Simulation summary

| Compound | Space group | Theory | Density [g/cm³] | Energy above competing phases [meV/atom] | Cohesive energy [eV/atom] | States at Fermi level [per eV per atom] |
|---|---|---|---|---|---|---|
| RbTa2N3 | No. 164 | DFT-r2SCAN | 10.24 | 216 | 6.15 | 0.13 |